Simulation summary

- MgAl3 (Pm-3m): PET-OMat rise of pressure for each kelvin at fixed volume and 300 K by a learned potential 4.51 MPa/K
- CeNiAl2 (Cmcm): PET-OMat rise of pressure for each kelvin at fixed volume and 300 K by a learned potential 1.63 MPa/K
- rock-salt ZrAs: PET-OMat rise of pressure for each kelvin at fixed volume and 300 K by a learned potential 4.97 MPa/K